DFT results

trigonal Ga3CuSc2 (space group #156) by DFT (PBEsol) → lowest zone-center optical phonon frequency (negative if imaginary) 120.2 cm⁻¹
rhombohedral ZrSnO3 (space group #148) by rVV10 → lowest zone-center optical phonon frequency (negative if imaginary) 90.08 cm⁻¹
Ni6Ga8Al (space group R-3) by MACE-MPA-0 (machine-learned potential) → lowest zone-center optical phonon frequency (negative if imaginary) 79.73 cm⁻¹
orthorhombic LiCs2Sb (space group #63) by PET-OMat-S (machine-learned potential) → lowest zone-center optical phonon frequency (negative if imaginary) 30.80 cm⁻¹
tetragonal Mo5NbTa2 (space group #139) by SevenNet-l3i5 (machine-learned potential) → lowest zone-center optical phonon frequency (negative if imaginary) 109.7 cm⁻¹
trigonal Ga2MnMo3C2 (space group #156) by DFT (PBEsol) → lowest zone-center optical phonon frequency (negative if imaginary) 83.29 cm⁻¹
rhombohedral Ir3Hf2Y2 (space group #166) by MACE-MPA-0 (machine-learned potential) → lowest zone-center optical phonon frequency (negative if imaginary) 77.70 cm⁻¹
RuRhCoAl3 (space group P3m1) by MACE-MPA-0 (machine-learned potential) → lowest zone-center optical phonon frequency (negative if imaginary) 176.2 cm⁻¹
rhombohedral SnPb2Mg2S5 (space group #166) by DFT (PBEsol) → lowest zone-center optical phonon frequency (negative if imaginary) 39.61 cm⁻¹
tetragonal Au5MgSr (space group #119) by PET-OMAD-S (machine-learned potential) → lowest zone-center optical phonon frequency (negative if imaginary) 51.74 cm⁻¹
tetragonal Mn4CaGe6 (space group #121) by DFT (PBEsol) → lowest zone-center optical phonon frequency (negative if imaginary) 55.02 cm⁻¹
rhombohedral Sn4Cu2Au (space group #166) by PET-OMat-S (machine-learned potential) → lowest zone-center optical phonon frequency (negative if imaginary) 45.02 cm⁻¹